DFT results

vdW-DF3-opt1 predicts that BaTa₂Se₂S₄ (Cm) (remark: doubtful: it includes the strain energy of another functional's geometry) has a ΔH_mix relative to BaTa₂S₆ (C2/m) and BaTa₂Se₆ (C2/m) of -11.81 meV atom⁻¹. DFT-HSE06 gives the (110) surface plane of RhPtPd₂Ga₂ (Pmc2₁) (7.2 Å film) an electronic density of states near the Fermi level (within about 0.2 eV) of 0.384 states/eV per atom. DFT-PBEsol predicts that a 2D slab of Sb₄Se₃Te₃ has a computed largest gap near E_F of 0.539 eV and a computed electronic gap between occupied and empty levels of 0.539 eV. TM predicts that a neutral Li interstitial in SrMn2F6 (P-31m) (27-atom cell) (remark: doubtful: the moment doesn't fit the electron count, so bands are partly filled on this k-mesh) has a net spin magnetic moment per cell of 30.11 Bohr magnetons and a maximum site-projected spin moment of 4.570 Bohr magnetons. DFT-PBEsol gives RuRh₃Co₂ (P3m1) a formation enthalpy of 0.08 eV atom⁻¹. MACE-MPA-0 (machine-learned potential) predicts that Cs₂VCl₄Br₂ (I4/mmm) has a bulk modulus B of 7 GPa. rSCAN gives Be₂SiGePSbAs₂ (P1) (remark: doubtful: it includes the strain energy of another functional's geometry) a formation enthalpy of -0.18 eV atom⁻¹. DFT-HSE06 gives Hf2PtAl2 (P4/mbm) an electronic density of states near the Fermi level (within about 0.4 eV) of 0.253 states/eV per atom. DFT-r2SCAN predicts that FePt₂Ni (P4/mmm) has a lattice parameter a of 3.859 Å and a c-axis lattice parameter of 3.635 Å. Experiment gives FePt2Ni (P4/mmm) a = 3.871, c = 3.635 Å (ferronickelplatinum). DFT-HSE06 gives Ti substituting for Ga in Ga2S2Te (I41md) (1 in 12) a computed largest gap near E_F of 1.776 eV, a computed electronic gap between occupied and empty levels of 1.776 eV, a net spin magnetic moment per cell of 1 Bohr magnetons and a maximum site-projected spin moment of 0.846 Bohr magnetons. DFT-r2SCAN predicts that Y₂C electride has a lattice parameter a of 3.618 Å and a c-axis lattice parameter of 18.39 Å. In the lab, it shows a = 3.617, c = 17.96 Å (anti-CdCl2 type). HSEsol predicts that the (110) surface plane of NbRh (Pmma) (6.5 Å film) has an electronic density of states near the Fermi level (within about 0.2 eV) of 0.664 states/eV per atom.